Sn2C (Imma) was studied in PBEsol, where its formation energy equals 0.61 eV per atom.

Cd4HgS5 (P3m1) was studied in PET-OMAD-S (machine-learned potential), where its formation energy equals -0.54 eV per atom.

Within SevenNet-0 (machine-learned potential), Zr2CaSr2O7 (I4mm) is found to have a formation energy of -3.13 eV per atom.

Within MACE-MPA-0 (machine-learned potential), AlGaSe3 (Cm) is found to have a formation energy of -0.62 eV per atom.

Within PET-MAD-S 1.6 (machine-learned potential), stannite Cu2HgSnSe4 (I-42m) is found to have a formation energy of -0.33 eV per atom.

Within PBE, Au6NiCs4Ge2 (R-3m) is found to have a formation energy of -0.27 eV per atom.

NbVLi2O6 (R3) was studied in revPBE (remark: doubtful: it includes the strain energy of another functional's geometry), where its formation energy equals -2.26 eV per atom.

Mo2Ta2SeTe7 (P3m1) was studied in SevenNet-l3i5 (machine-learned potential) (remark: doubtful: it includes the strain energy of another functional's geometry), where its formation energy equals -0.37 eV per atom.